ωB97M-V/SMD//B3LYP-D4 with no outer waters run on aqueous [RhCl(OH)(H2O)4]⁺, octahedral, singlet finished: Rh–Cl Wiberg bond index = 0.58, bond order between rhodium and coordinated OH⁻ from Wiberg analysis = 0.60, minimum rhodium–water Wiberg bond index = 0.24, highest Wiberg bond index (WBI) between Rh and a coordinated water molecule = 0.34